Crystal, Functional, Shortest adsorbate-to-substrate W–Si bond distance [angstrom], Shortest tungsten-tungsten bond from adsorbate to surface [angstrom], Shortest adsorbate-to-substrate C–Si bond distance [angstrom], Maximum C–H bond distance in the adsorbate [angstrom], Intra-adsorbate W–N bond length [angstrom], Maximum C–N bond distance in the adsorbate [angstrom]
surface-bound W(CH3NCH2) on silicon-terminated tetragonal WSi2(112), rev-vdW-DF2, 2.48, 3.11, 1.93, 1.11, 1.97, 1.46